DFT results

interstitial oxygen near the interface between amorphous HfO2 and monolayer WS2, 0.1 Å into the monolayer WS2 from interface 1, bonded to 1 S at charge 0, bonded to 1 H + 1 Hf at charge -2 / HSE06+D3(BJ) (remark: one site in one model; the defect moves or rebonds away from this site; this method missed its lab check) / defect level (0/-2) above the valence band edge of monolayer WS2: 1.07 eV / EC − ε(0/-2) for monolayer WS2: 1.00 eV / (0/-2) charge transition level above the VBM of amorphous HfO2: 2.32 eV / CTL (0/-2) depth below the a-HfO2 CBM: 3.23 eV